Relaxed structures from a DFT study of a Si dangling bond (backed by three Si, a centre of the Pb family) near the interface of SiO2 on Si(001) (model 3)

They can include metastable forms and reference structures, such as a clean host or a free molecule. Learned potentials proposed many of the starting structures, and made any amorphous part.

A reaction's end (H9NO69Si133), relaxed in r2SCAN:
212
Lattice="10.8886 0 0 0 10.8886 0 0.5359 0.1607 30.0152" pbc="T T T"
O 2.817 8.191 0.146
O 8.323 2.703 0.235
Si 4.405 4.1 0.626
Si 1.665 7.098 0.602
Si 3.937 9.313 0.621
Si 1.292 1.279 0.709
Si 9.145 9.093 0.739
Si 7.253 1.56 0.763
Si 9.438 3.77 0.826
Si 7.455 7.375 0.759
Si 2.824 5.406 1.84
Si 5.581 8.206 1.935
Si 2.837 0.033 1.964
Si 5.68 2.766 2.049
Si 8.327 5.516 1.959
Si 0.096 8.204 1.963
Si 8.302 10.841 2.087
Si 0.046 2.611 2.168
Si 4.231 1.385 3.323
Si 1.49 4.084 3.312
Si 4.223 6.76 3.254
Si 1.459 9.568 3.339
Si 6.985 4.163 3.39
Si 9.716 6.789 3.369
Si 6.842 9.565 3.401
Si 9.629 1.264 3.511
Si 2.853 8.152 4.627
Si 2.857 2.738 4.684
Si 0.164 5.432 4.728
Si 5.559 5.468 4.714
Si 8.281 8.166 4.682
Si 5.533 0.04 4.759
Si 8.293 2.737 4.752
Si 0.144 10.846 4.808
Si 1.499 1.379 6.08
Si 6.914 1.393 6.103
Si 4.208 4.096 6.067
Si 9.68 4.078 6.09
Si 1.519 6.816 6.058
Si 6.929 6.824 6.073
Si 4.173 9.518 6.055
Si 9.63 9.495 6.102
Si 5.558 2.748 7.447
Si 8.295 5.443 7.42
Si 2.862 5.459 7.439
Si 11.016 8.144 7.429
Si 5.559 8.186 7.427
Si 2.828 10.884 7.427
Si 8.286 10.899 7.442
Si 0.14 2.723 7.456
Si 4.184 1.374 8.767
Si 9.652 1.366 8.815
Si 1.502 4.09 8.802
Si 6.938 4.097 8.802
Si 4.218 6.822 8.812
Si 9.663 6.785 8.788
Si 1.465 9.525 8.794
Si 6.91 9.55 8.798
Si 8.285 8.154 10.114
Si 5.527 10.927 10.128
Si 2.864 2.73 10.16
Si 8.285 2.733 10.175
Si 11.021 5.432 10.156
Si 5.591 5.46 10.167
Si 2.836 8.185 10.163
Si 11.008 10.883 10.168
Si 1.511 1.356 11.51
Si 6.851 1.4 11.504
Si 4.234 4.095 11.526
Si 9.668 4.088 11.536
Si 1.493 6.789 11.517
Si 6.956 6.819 11.529
Si 9.612 9.509 11.487
Si 4.185 9.584 11.512
Si 10.975 8.134 12.833
Si 5.565 8.216 12.817
Si 8.148 10.832 12.774
Si 11.035 2.695 12.853
Si 2.895 5.452 12.886
Si 8.323 5.462 12.913
Si 2.861 10.934 12.933
Si 5.575 2.786 12.958
Si 9.525 1.3 14.012
Si 1.538 4.055 14.213
Si 4.274 6.88 14.211
Si 1.449 9.463 14.166
Si 6.972 4.157 14.332
Si 9.668 6.823 14.299
Si 6.857 9.52 14.272
Si 4.234 1.432 14.362
Si 10.786 10.756 15.348
Si 8.374 2.679 15.531
Si 11.105 5.437 15.557
Si 5.757 5.734 15.65
Si 2.851 8.182 15.551
Si 8.258 8.183 15.632
Si 3.024 2.979 15.735
H 2.965 10.932 15.658
Si 5.567 10.892 15.725
O 0.731 1.108 16.014
H 2.398 0.301 16.069
Si 10.045 3.776 16.78
Si 7.267 1.151 16.938
Si 4.202 4.614 16.868
Si 1.799 6.569 16.886
Si 9.382 9.742 16.91
Si 4.027 9.582 17.029
O 2.292 2.54 17.21
Si 6.962 7.066 17.241
Si 0.704 2.131 17.254
O 2.998 5.588 17.437
O 8.347 10.906 17.45
H 2.957 0.565 18.114
O 5.001 3.978 18.139
H 9.59 4.195 18.107
N 3.001 10.445 18.126
O 6.753 1.983 18.25
O 1.068 7.194 18.201
O 9.98 8.981 18.237
Si 5.476 8.463 18.408
O 11.126 1.28 18.55
Si 6.292 3.389 18.904
O 7.533 4.436 18.961
O 9.566 6.434 19.008
Si 10.621 7.672 18.96
Si 7.99 5.999 19.15
H 2.877 10.106 19.068
O 6.079 9.748 19.278
O 4.856 7.445 19.558
Si 10.874 1.245 20.14
O 5.803 3.113 20.402
O 11.072 8.127 20.446
O 9.291 1.162 20.518
O 4.683 0.753 20.741
O 0.626 2.598 20.713
O 7.694 6.318 20.731
Si 5.673 10.362 20.729
O 0.683 10.777 20.718
O 3.223 2.882 21.041
Si 4.703 2.296 21.246
Si 4.588 7.628 21.15
O 1.595 4.938 21.403
Si 10.938 9.435 21.385
O 7.027 10.864 21.434
O 3.053 7.226 21.457
O 4.901 9.176 21.533
Si 1.762 3.32 21.595
O 9.356 9.688 21.641
Si 8.59 0.225 21.651
O 5.523 6.672 22.047
Si 7.019 6.086 22.191
Si 2.336 6.054 22.31
O 6.985 4.521 22.637
O 5.208 2.478 22.777
O 0.799 9.178 22.784
O 8.778 0.932 23.083
O 1.496 2.824 23.105
O 3.472 5.225 23.113
O 1.354 6.698 23.412
O 7.754 6.929 23.362
Si 6.204 3.465 23.6
H 1.959 3.235 23.843
Si 0.685 8.066 23.95
O 10.043 7.747 24.273
O 7.214 2.536 24.45
Si 8.1 1.183 24.52
Si 3.923 5.099 24.649
O 5.337 4.33 24.661
Si 8.609 7.198 24.708
O 7.192 10.777 24.925
O 2.745 4.194 25.312
O 4.052 6.553 25.328
O 1.395 8.614 25.275
O 8.753 5.793 25.517
O 9.316 1.414 25.558
O 7.961 8.336 25.672
O 5.444 8.807 25.721
Si 6.891 9.529 25.924
H 2.857 10.591 25.876
O 0.762 2.675 26.166
Si 4.548 7.64 26.424
Si 2.164 9.428 26.44
Si 2.041 3.552 26.618
Si 10.164 2.222 26.663
O 9.367 3.598 27.004
Si 8.984 5.177 26.997
O 3.257 8.382 27.065
O 3.131 2.599 27.331
O 5.305 4.134 27.415
O 6.938 10.154 27.426
O 5.406 6.815 27.533
O 1.103 9.948 27.55
O 1.644 4.768 27.594
O 5.388 1.428 27.726
O 10.196 6.022 27.696
O 7.613 5.356 27.827
O 10.37 1.185 27.898
Si 4.582 2.8 28.007
Si 6.03 5.428 28.098
Si 6.16 0.213 28.485
Si 0.589 5.519 28.558
Si 11.036 10.752 28.579
O 9.923 9.729 29.176
O 1.385 6.722 29.286
H 7.702 7.301 29.341
O 5.098 10.182 29.293
O 7.219 0.913 29.477
O 4.426 3.092 29.595
O 10.919 4.439 29.614
H 2.342 2.379 29.723
O 5.771 5.34 29.703
O 0.974 0.312 29.891

A reaction's end (H9NO69Si133), relaxed in r2SCAN:
212
Lattice="10.8886 0 0 0 10.8886 0 0.5359 0.1607 30.0152" pbc="T T T"
O 2.812 8.2 0.138
O 8.316 2.713 0.229
Si 4.412 4.112 0.628
Si 1.659 7.108 0.595
Si 3.934 9.32 0.613
Si 1.298 1.29 0.712
Si 9.144 9.107 0.733
Si 7.25 1.57 0.764
Si 9.434 3.78 0.816
Si 7.455 7.385 0.752
Si 2.819 5.413 1.832
Si 5.577 8.212 1.928
Si 2.838 0.04 1.964
Si 8.325 5.525 1.954
Si 0.092 8.214 1.96
Si 5.681 2.777 2.054
Si 8.298 10.85 2.086
Si 0.039 2.618 2.161
Si 4.218 6.766 3.248
Si 4.228 1.393 3.324
Si 1.484 4.09 3.305
Si 1.456 9.575 3.337
Si 6.986 4.173 3.392
Si 9.712 6.797 3.366
Si 6.836 9.57 3.397
Si 9.625 1.272 3.509
Si 2.848 8.155 4.623
Si 2.848 2.744 4.682
Si 0.158 5.436 4.723
Si 5.552 5.474 4.712
Si 8.272 8.171 4.68
Si 5.527 0.043 4.757
Si 8.287 2.743 4.751
Si 0.139 10.852 4.806
Si 1.493 1.383 6.081
Si 6.907 1.397 6.101
Si 4.199 4.1 6.065
Si 9.674 4.081 6.089
Si 1.512 6.819 6.053
Si 6.919 6.83 6.072
Si 4.165 9.52 6.052
Si 9.621 9.501 6.1
Si 5.548 2.749 7.443
Si 8.285 5.446 7.417
Si 2.85 5.461 7.437
Si 11.008 8.146 7.423
Si 5.547 8.19 7.43
Si 2.823 10.885 7.427
Si 8.274 10.902 7.442
Si 11.015 2.721 7.457
Si 4.184 1.369 8.769
Si 9.635 1.366 8.821
Si 1.491 4.086 8.798
Si 6.925 4.099 8.797
Si 4.202 6.825 8.813
Si 9.654 6.788 8.78
Si 1.451 9.53 8.79
Si 6.898 9.554 8.801
Si 11.006 5.428 10.147
Si 8.277 8.155 10.108
Si 5.524 10.93 10.147
Si 2.851 2.719 10.15
Si 8.263 2.735 10.179
Si 5.574 5.456 10.161
Si 2.817 8.192 10.162
Si 10.989 10.877 10.172
Si 1.496 1.35 11.505
Si 6.847 1.403 11.536
Si 4.217 4.081 11.513
Si 9.648 4.092 11.532
Si 1.47 6.788 11.506
Si 6.944 6.818 11.512
Si 9.595 9.5 11.497
Si 4.166 9.588 11.518
Si 11.022 2.699 12.838
Si 10.945 8.108 12.841
Si 5.554 8.208 12.799
Si 8.162 10.838 12.809
Si 2.881 5.452 12.853
Si 8.296 5.462 12.907
Si 2.82 10.921 12.947
Si 5.529 2.776 12.976
Si 9.574 1.291 14.051
Si 1.505 4.083 14.179
Si 4.258 6.864 14.175
Si 1.452 9.408 14.161
Si 6.941 4.163 14.325
Si 9.625 6.811 14.321
Si 6.815 9.527 14.263
Si 4.169 1.414 14.378
Si 10.875 10.74 15.377
Si 8.349 2.676 15.495
Si 2.908 8.192 15.536
Si 11.078 5.422 15.571
Si 5.74 5.757 15.645
Si 8.216 8.214 15.637
Si 2.994 3.029 15.69
Si 5.488 10.873 15.712
O 1.01 0.936 16.072
Si 10.04 3.695 16.753
Si 1.791 6.6 16.848
Si 7.228 1.159 16.877
Si 4.18 4.642 16.857
Si 9.373 9.774 16.895
Si 3.785 9.79 17.113
Si 0.736 2.062 17.202
O 2.258 2.674 17.198
Si 6.823 7.191 17.241
O 2.978 5.614 17.425
O 8.319 10.934 17.416
H 2.346 9.895 17.554
H 3.359 1.379 17.838
O 4.931 3.968 18.149
H 9.628 4.057 18.121
O 6.701 2.005 18.193
O 1.03 7.225 18.151
O 9.951 9.025 18.241
N 3.902 0.615 18.253
H 4.843 0.958 18.427
Si 5.282 8.584 18.42
O 11.193 1.255 18.543
Si 6.262 3.414 18.872
O 7.474 4.494 18.887
O 9.502 6.457 18.89
Si 10.58 7.682 18.913
Si 7.923 6.064 19.101
H 3.476 0.437 19.16
O 5.97 9.807 19.33
O 4.749 7.509 19.563
Si 10.923 1.196 20.13
O 5.833 3.071 20.382
O 11.02 8.081 20.422
O 9.34 1.116 20.511
O 0.68 2.534 20.733
O 7.714 6.34 20.707
O 0.728 10.717 20.689
Si 5.696 10.326 20.847
O 4.721 0.729 20.943
O 3.268 2.869 21.049
Si 4.561 7.607 21.171
Si 4.752 2.314 21.307
O 1.609 4.896 21.431
Si 10.979 9.385 21.375
O 3.033 7.212 21.515
O 7.092 10.797 21.466
Si 1.799 3.28 21.613
O 4.945 9.122 21.633
Si 8.647 0.21 21.677
O 9.421 9.684 21.715
O 5.512 6.593 21.984
Si 7.037 6.097 22.164
Si 2.336 6.014 22.348
O 7.063 4.538 22.634
O 0.878 9.1 22.749
O 5.253 2.554 22.821
O 8.796 0.977 23.081
O 1.559 2.773 23.124
O 3.49 5.196 23.133
O 7.721 6.974 23.343
O 1.345 6.63 23.46
Si 6.271 3.525 23.631
H 2.023 3.191 23.856
Si 0.695 8.029 23.946
O 10.034 7.755 24.222
Si 8.126 1.208 24.527
O 7.261 2.577 24.482
O 5.412 4.416 24.676
Si 3.96 5.115 24.667
Si 8.601 7.223 24.681
O 7.202 10.807 24.918
O 2.812 4.181 25.34
O 4.045 6.584 25.319
O 1.373 8.591 25.281
O 8.743 5.818 25.493
O 9.348 1.409 25.562
O 7.975 8.367 25.652
O 5.455 8.827 25.716
H 2.824 10.592 25.825
Si 6.9 9.554 25.916
O 0.778 2.697 26.158
Si 4.551 7.665 26.418
Si 2.15 9.435 26.422
Si 2.058 3.563 26.629
Si 10.182 2.241 26.66
O 9.371 3.615 26.974
Si 8.98 5.194 26.972
O 3.261 8.412 27.054
O 3.119 2.598 27.367
O 5.289 4.144 27.415
O 6.946 10.173 27.419
O 5.401 6.827 27.524
O 1.096 9.966 27.532
O 1.645 4.791 27.584
O 5.39 1.436 27.721
O 10.192 6.036 27.675
O 7.606 5.362 27.801
O 10.388 1.217 27.906
Si 4.582 2.804 28.018
Si 6.026 5.438 28.089
Si 6.161 0.222 28.482
Si 0.582 5.534 28.546
Si 11.044 10.772 28.574
O 9.927 9.754 29.173
O 1.372 6.736 29.28
H 7.704 7.308 29.333
O 5.099 10.185 29.284
O 7.215 0.923 29.478
O 4.444 3.092 29.605
O 10.907 4.451 29.596
H 2.349 2.402 29.739
O 5.776 5.35 29.695
O 0.997 0.319 29.88

A reaction's end (H9NO69Si133), relaxed in r2SCAN:
212
Lattice="10.8886 0 0 0 10.8886 0 0.5359 0.1607 30.0152" pbc="T T T"
O 2.817 8.192 0.143
O 8.322 2.705 0.234
Si 4.406 4.101 0.626
Si 1.665 7.099 0.598
Si 3.937 9.314 0.617
Si 1.292 1.283 0.707
Si 9.147 9.095 0.738
Si 7.254 1.56 0.76
Si 9.438 3.771 0.826
Si 7.457 7.376 0.757
Si 2.825 5.408 1.838
Si 5.582 8.209 1.932
Si 2.838 0.036 1.961
Si 5.683 2.769 2.049
Si 8.328 5.519 1.959
Si 0.098 8.206 1.961
Si 8.305 10.844 2.085
Si 0.047 2.613 2.168
Si 4.232 1.388 3.321
Si 1.492 4.087 3.31
Si 4.225 6.764 3.252
Si 1.461 9.571 3.338
Si 6.987 4.166 3.39
Si 9.719 6.792 3.368
Si 6.845 9.567 3.398
Si 9.632 1.266 3.511
Si 2.857 8.156 4.626
Si 2.859 2.743 4.683
Si 0.167 5.436 4.726
Si 5.562 5.473 4.713
Si 8.284 8.171 4.681
Si 5.538 0.043 4.755
Si 8.296 2.741 4.75
Si 0.148 10.85 4.808
Si 1.504 1.383 6.082
Si 6.917 1.397 6.101
Si 4.211 4.101 6.067
Si 9.684 4.082 6.088
Si 1.523 6.82 6.056
Si 6.932 6.829 6.072
Si 4.179 9.522 6.052
Si 9.633 9.5 6.102
Si 5.563 2.754 7.445
Si 8.301 5.449 7.417
Si 2.864 5.465 7.439
Si 0.133 8.151 7.426
Si 5.563 8.192 7.428
Si 2.843 10.892 7.426
Si 8.288 10.905 7.443
Si 0.141 2.726 7.457
Si 4.197 1.382 8.774
Si 9.652 1.371 8.819
Si 1.504 4.094 8.799
Si 6.944 4.102 8.799
Si 4.222 6.828 8.813
Si 9.668 6.793 8.784
Si 1.478 9.533 8.784
Si 6.911 9.558 8.8
Si 8.289 8.162 10.108
Si 5.54 10.939 10.144
Si 2.868 2.738 10.159
Si 8.284 2.741 10.182
Si 11.025 5.439 10.152
Si 5.595 5.46 10.163
Si 2.842 8.197 10.162
Si 11.025 10.89 10.157
Si 1.515 1.365 11.51
Si 6.864 1.41 11.534
Si 4.239 4.098 11.528
Si 9.67 4.1 11.534
Si 1.5 6.794 11.509
Si 6.959 6.822 11.518
Si 9.635 9.512 11.466
Si 4.187 9.598 11.518
Si 11.052 2.721 12.849
Si 10.969 8.123 12.822
Si 5.579 8.228 12.804
Si 8.218 10.852 12.77
Si 2.908 5.471 12.88
Si 8.317 5.466 12.909
Si 2.851 10.941 12.947
Si 5.542 2.777 12.984
Si 9.575 1.33 14.043
Si 1.434 9.467 14.144
Si 1.559 4.074 14.208
Si 4.276 6.908 14.205
Si 6.912 9.528 14.217
Si 6.947 4.173 14.323
Si 9.667 6.819 14.301
Si 4.194 1.41 14.403
Si 10.851 10.781 15.375
Si 8.345 2.689 15.508
Si 2.823 8.199 15.534
Si 11.107 5.433 15.558
Si 5.754 5.763 15.65
Si 8.269 8.2 15.624
Si 5.612 10.875 15.644
Si 3.015 2.995 15.763
O 0.969 0.985 16.09
Si 10.032 3.742 16.736
Si 7.254 1.152 16.908
Si 4.203 4.64 16.871
Si 1.786 6.587 16.893
Si 4.063 9.611 16.91
Si 9.392 9.767 16.898
H 2.308 0.232 17.245
Si 0.711 2.122 17.228
O 2.243 2.688 17.244
Si 6.938 7.116 17.241
O 3.008 5.631 17.428
O 8.341 10.92 17.434
N 3.032 10.668 17.781
H 9.629 4.123 18.098
O 6.712 1.989 18.205
O 4.984 4.008 18.153
O 1.052 7.203 18.208
O 9.974 8.995 18.224
Si 5.422 8.502 18.406
H 3.419 0.409 18.469
O 11.096 1.306 18.533
Si 6.279 3.391 18.887
O 7.525 4.437 18.925
O 9.545 6.431 18.954
Si 10.595 7.677 18.95
Si 7.972 6.002 19.13
O 5.982 9.812 19.264
O 4.872 7.459 19.564
H 2.612 9.456 19.597
Si 10.842 1.274 20.126
H 2.571 8.959 20.147
O 5.807 3.086 20.387
O 9.256 1.212 20.503
O 10.99 8.124 20.452
O 0.617 2.619 20.694
O 7.709 6.299 20.721
Si 5.635 10.382 20.748
O 0.615 10.801 20.715
O 4.618 0.755 20.763
O 3.219 2.923 21.026
Si 4.686 2.309 21.244
Si 4.609 7.626 21.161
O 1.578 4.956 21.411
Si 10.883 9.452 21.37
O 6.993 10.928 21.406
O 3.079 7.216 21.481
Si 8.558 0.268 21.633
Si 1.751 3.336 21.583
O 4.956 9.161 21.576
O 9.3 9.718 21.624
O 5.537 6.644 22.038
Si 7.036 6.07 22.183
Si 2.335 6.057 22.322
O 7.003 4.507 22.635
O 5.196 2.494 22.773
O 0.754 9.19 22.764
O 8.756 0.96 23.072
O 1.49 2.822 23.088
O 3.459 5.212 23.122
O 7.773 6.92 23.35
O 1.357 6.721 23.416
Si 6.201 3.468 23.6
H 1.96 3.222 23.827
Si 0.678 8.089 23.941
O 10.046 7.755 24.295
Si 8.09 1.186 24.518
O 7.192 2.53 24.464
O 5.344 4.345 24.658
Si 3.921 5.096 24.655
Si 8.61 7.195 24.706
O 7.193 10.769 24.917
O 1.404 8.662 25.247
O 2.753 4.181 25.32
O 4.041 6.553 25.33
O 8.753 5.788 25.514
O 9.311 1.416 25.551
O 7.946 8.326 25.668
O 5.433 8.81 25.721
Si 6.884 9.525 25.919
H 2.874 10.613 25.901
O 0.758 2.672 26.166
Si 4.537 7.642 26.422
Si 2.166 9.446 26.435
Si 2.038 3.546 26.621
Si 10.157 2.221 26.659
O 9.362 3.596 27.004
Si 8.979 5.176 26.995
O 3.244 8.383 27.059
O 3.122 2.594 27.344
O 5.293 4.137 27.414
O 6.935 10.156 27.42
O 5.396 6.818 27.533
O 1.097 9.954 27.544
O 1.637 4.769 27.59
O 5.387 1.43 27.725
O 10.188 6.021 27.699
O 7.605 5.356 27.82
O 10.359 1.185 27.895
Si 4.578 2.799 28.01
Si 6.022 5.43 28.094
Si 6.16 0.214 28.481
Si 0.586 5.519 28.557
Si 11.033 10.756 28.575
O 9.924 9.73 29.176
O 1.383 6.722 29.285
H 7.705 7.3 29.339
O 5.098 10.182 29.29
O 7.219 0.913 29.475
O 4.429 3.09 29.598
O 10.921 4.439 29.614
H 2.342 2.386 29.726
O 5.769 5.342 29.7
O 0.972 0.319 29.885

A reaction's end (H9NO69Si133), relaxed in HSE06:
212
Lattice="10.8886 0 0 0 10.8886 0 0.5359 0.1607 30.0152" pbc="T T T"
O 2.822 8.178 0.177
O 8.319 2.7 0.271
Si 4.405 4.107 0.644
Si 1.669 7.088 0.625
Si 3.94 9.301 0.646
Si 1.295 1.267 0.727
Si 7.25 1.555 0.786
Si 7.466 7.371 0.798
Si 9.153 9.095 0.765
Si 9.437 3.764 0.854
Si 2.83 5.406 1.868
Si 2.831 0.016 1.987
Si 8.33 5.509 1.991
Si 0.099 8.196 1.984
Si 5.585 8.2 1.961
Si 5.676 2.763 2.064
Si 8.303 10.838 2.108
Si 0.051 2.601 2.185
Si 4.228 1.377 3.336
Si 1.493 4.076 3.329
Si 4.228 6.756 3.278
Si 6.983 4.155 3.409
Si 9.721 6.783 3.39
Si 1.459 9.556 3.362
Si 6.845 9.56 3.419
Si 9.633 1.258 3.529
Si 2.857 8.144 4.645
Si 2.859 2.731 4.698
Si 0.17 5.424 4.742
Si 5.561 5.462 4.732
Si 8.283 8.161 4.695
Si 5.535 0.036 4.769
Si 8.294 2.731 4.763
Si 0.147 10.839 4.824
Si 1.504 1.371 6.094
Si 6.917 1.387 6.112
Si 4.209 4.089 6.08
Si 9.683 4.07 6.098
Si 1.523 6.807 6.07
Si 6.932 6.819 6.085
Si 4.178 9.513 6.063
Si 9.63 9.489 6.113
Si 8.3 5.437 7.424
Si 2.863 5.452 7.448
Si 11.019 8.139 7.432
Si 5.56 8.182 7.435
Si 2.841 10.879 7.435
Si 8.286 10.894 7.449
Si 0.139 2.712 7.463
Si 5.563 2.743 7.452
Si 4.199 1.368 8.776
Si 9.65 1.358 8.822
Si 1.503 4.079 8.802
Si 6.943 4.091 8.802
Si 4.218 6.818 8.816
Si 9.666 6.78 8.786
Si 1.472 9.52 8.789
Si 6.909 9.548 8.803
Si 11.021 5.424 10.148
Si 8.285 8.149 10.105
Si 5.543 10.928 10.146
Si 2.869 2.722 10.154
Si 8.284 2.729 10.18
Si 5.593 5.451 10.16
Si 2.834 8.181 10.163
Si 11.019 10.875 10.16
Si 1.512 1.354 11.501
Si 6.871 1.398 11.533
Si 4.24 4.083 11.516
Si 9.666 4.09 11.531
Si 1.494 6.772 11.508
Si 6.955 6.813 11.513
Si 9.629 9.492 11.467
Si 4.181 9.586 11.507
Si 11.052 2.713 12.837
Si 10.955 8.093 12.818
Si 5.566 8.214 12.79
Si 8.221 10.839 12.772
Si 2.903 5.443 12.868
Si 8.31 5.455 12.901
Si 2.845 10.927 12.93
Si 5.554 2.777 12.97
Si 9.594 1.317 14.036
Si 1.428 9.444 14.115
Si 1.552 4.057 14.207
Si 4.272 6.877 14.18
Si 6.895 9.516 14.202
Si 6.951 4.171 14.325
Si 9.647 6.798 14.308
Si 4.193 1.411 14.362
Si 10.861 10.753 15.361
Si 8.367 2.681 15.486
Si 2.816 8.166 15.49
Si 11.09 5.4 15.56
Si 5.747 5.766 15.649
Si 8.222 8.176 15.616
Si 5.607 10.895 15.607
Si 3.024 2.973 15.742
O 1.007 0.869 16.134
Si 10.082 3.663 16.743
Si 4.043 9.629 16.815
Si 9.36 9.755 16.846
Si 7.253 1.162 16.877
Si 4.187 4.635 16.853
Si 1.767 6.574 16.872
Si 0.783 2.029 17.236
O 2.304 2.609 17.225
Si 6.865 7.161 17.258
H 3.107 10.662 17.324
O 2.984 5.618 17.409
O 8.334 10.923 17.39
O 4.97 4.01 18.133
H 9.651 4.056 18.096
O 6.715 2.012 18.16
O 1.044 7.227 18.187
O 9.958 8.993 18.168
Si 5.335 8.581 18.429
O 11.173 1.288 18.586
Si 6.266 3.397 18.862
O 7.503 4.455 18.897
O 9.521 6.442 18.92
Si 10.562 7.687 18.912
Si 7.944 6.019 19.117
H 2.658 10.409 19.244
O 5.985 9.853 19.258
H 2.336 8.82 19.389
O 4.922 7.466 19.573
N 2.943 9.562 19.713
Si 10.845 1.32 20.163
O 5.795 3.068 20.356
O 10.971 8.18 20.4
O 9.257 1.27 20.513
O 0.615 2.67 20.716
O 7.732 6.284 20.721
H 2.72 9.71 20.688
Si 5.62 10.409 20.739
O 4.578 0.758 20.821
O 0.576 10.845 20.791
O 3.217 2.951 21.037
Si 4.678 2.322 21.242
Si 4.658 7.654 21.167
O 6.972 0.134 21.358
O 1.612 5.009 21.405
Si 10.812 9.472 21.362
O 3.117 7.271 21.494
Si 8.53 0.311 21.612
Si 1.759 3.389 21.59
O 5.067 9.161 21.62
O 9.232 9.74 21.568
O 5.564 6.643 22.035
Si 7.061 6.072 22.184
Si 2.366 6.106 22.324
O 7.014 4.515 22.649
O 5.195 2.526 22.763
O 0.67 9.188 22.754
O 8.744 0.944 23.074
O 1.486 2.889 23.096
O 3.466 5.25 23.139
O 7.811 6.914 23.35
O 1.375 6.764 23.406
Si 6.202 3.478 23.601
H 1.952 3.286 23.836
Si 0.67 8.107 23.949
O 10.066 7.734 24.358
Si 8.087 1.189 24.519
O 7.185 2.527 24.455
O 5.338 4.342 24.663
Si 3.924 5.105 24.667
Si 8.612 7.193 24.725
O 7.194 10.78 24.944
O 1.425 8.725 25.214
O 2.747 4.2 25.331
O 4.059 6.553 25.348
O 9.315 1.436 25.538
O 8.738 5.795 25.545
O 7.937 8.336 25.662
O 5.432 8.815 25.752
Si 6.882 9.534 25.937
H 2.89 10.638 25.956
O 0.761 2.676 26.181
Si 4.538 7.642 26.443
Si 2.168 9.459 26.444
Si 2.038 3.554 26.631
Si 10.158 2.222 26.659
O 9.362 3.595 27.012
Si 8.977 5.173 27.018
O 3.231 8.376 27.056
O 3.129 2.61 27.349
O 5.31 4.13 27.437
O 6.926 10.163 27.438
O 1.082 9.938 27.547
O 1.629 4.762 27.61
O 5.391 6.813 27.553
O 10.189 6.01 27.723
O 5.374 1.427 27.768
O 7.607 5.357 27.846
O 10.352 1.167 27.88
Si 4.577 2.806 28.031
Si 6.025 5.43 28.116
Si 6.157 0.211 28.511
Si 0.584 5.508 28.583
Si 11.028 10.75 28.578
O 9.93 9.73 29.205
O 1.388 6.7 29.317
O 5.109 10.173 29.327
H 7.717 7.287 29.382
O 7.216 0.911 29.501
O 4.412 3.112 29.612
O 10.914 4.436 29.642
O 5.768 5.344 29.719
H 2.38 2.372 29.77
O 0.976 0.331 29.874
